First-principles data

According to ωB97X-D3(BJ), the gas-phase protonolysis of CpRu(CO)2Et by CH3CH2OH, giving Ru(CH3CH2O)(C2H5)(CO)2 and CpH has a length of the newly formed Ru–O bond in the first product of 1.89 Å, a Mayer bond index for the Ru-O bond formed in the first product of 0.69, a Hirshfeld stockholder charge on the first product's ruthenium atom of 0.44 e, a length of the new hydrogen–carbon bond in the second reaction product of 1.11 Å and a H-C Mayer BO (bond formed, product 2) of 0.92.